First-principles data

compound & case & method & remark & result \\
\hline
amorphous Al2O3 film on amorphous InGaZnO4 & added S atom (bonded to 3 Ga at 2.24 to 2.59 Å and 1 Zn at 2.27 Å; 2.6 Å into the amorphous InGaZnO4 from the interface) at an O vacancy with added S (charge 0; 2.6 Å into the amorphous InGaZnO4 from the interface) in a stack & HSE06 ΔSCF & atoms' shifts narrowly missed their lab check; one small model of the interface & S 2p3/2 core level to amorphous InGaZnO4 VBM energy separation (calibrated to one measured peak) 159.29 eV \\
SiO2/Si(110) & added S atom (bonded to 1 H at 1.34 Å and 1 Si at 2.11 Å with an angle of 95°; 2.8 Å into the amorphous SiO2 from the interface) at a Si dangling bond (backed by two O and one Si) with added SH (charge 0; 2.1 Å into the amorphous SiO2 from the interface) in a stack & PBEsol ΔSCF on HSE06 geometries & atoms' shifts narrowly missed their lab check; one small model of the interface & S 2p3/2 BE (vs. Si VBM, calibrated to one measured peak) 162.70 eV \\